With SevenNet-l3i5+D3(BJ) (machine-learned potential), we obtain for NaHS [P4/nmm] a formation energy of -0.8 eV per atom. In experiments on NaHS (II, R-3m), the formation enthalpy is -0.817 eV/atom. Calculations on C10H4Bi2S2 [P21/c] ((001) in-plane biaxial strain of -1%) with HSE06+D3(BJ) yield a volume of 13 Å³ per atom.